Calculations on CaBi7V8O32 [P1, no. 1] with HSE yield a computed energy band gap of 1.26 eV.
Calculations on MgMoN2 [P-6m2, no. 187] with r²SCAN yield a compression modulus of 260 GPa.
With HSE, we obtain for NaBiNiTeO6 [Pc, no. 7] a cell volume per atom of 11.9 Å3/atom.
With a learned potential, on slabs that it relaxed and DFT didn't, we obtain for Li9Sr2Cu19 [P-3m1, no. 164] a mean surface energy γ of the equilibrium morphology (slabs relaxed by ML force field, not by DFT) of 0.61 J m-2, an area fraction of the dominant facet family in the Wulff shape (MLIP-relaxed slabs, no DFT relaxation) of 58 %, a flatness of the equilibrium crystal shape from slabs relaxed with a machine-learning potential rather than DFT of 2.67, a Wulff shape elongation (MLIP-relaxed slabs, no DFT relaxation) of 1 and an ECS sphericity from MLFF-relaxed slabs without DFT relaxation of 0.77.